Computed values

free-standing ZrO2 slab (parent phase: polar orthorhombic Pca21, orientation: (101), cation layers: 16), polar axis ∥ c, adsorbate-free, P+ and P− faces refer to the as-cut slab by r²SCAN+rVV10 (remark: not checked against measurements; the film left that phase as it relaxed, and what it became depends on the search) -> average Bader charge on the cations of cation plane 7, counting from the surface with positive polarization charge 2.69 e, average Bader charge on the cations of cation plane 8, counting from the surface with positive polarization charge 2.69 e, average Bader charge on the cations of cation plane 9, counting from the surface with positive polarization charge 2.69 e, average Bader charge on the cations of cation plane 10, counting from the surface with positive polarization charge 2.69 e, average Bader charge on the cations of cation plane 11, counting from the surface with positive polarization charge 2.69 e, average Bader charge on the cations of cation plane 12, counting from the surface with positive polarization charge 2.69 e
isolated slab with 8 metal-atom layers built from bulk P21/c Hf0.5Zr0.5O2 in the (110) orientation, interleaved Hf and Zr planes, top and bottom surfaces each with 3 H2O adsorbed per 38 Å² cell by r²SCAN+rVV10 (remark: not checked against measurements; sensitive to the arrangement of H) -> mean Bader charge of the cations in cation layer 7 from the higher-vacuum-level face 2.67 e, mean Bader charge of the cations in cation layer 8 from the higher-vacuum-level face 2.68 e
free-standing HfO2 slab (parent phase: polar orthorhombic Pca21, orientation: (011), cation layers: 8), polar axis along c, 2 O per surface replaced by 2 F each, per 37 Å² cell by r²SCAN+rVV10 (remark: not checked against measurements) -> average Bader charge on the cations of cation plane 7, counting from the surface with positive polarization charge 2.68 e, average Bader charge on the cations of cation plane 8, counting from the surface with positive polarization charge 2.70 e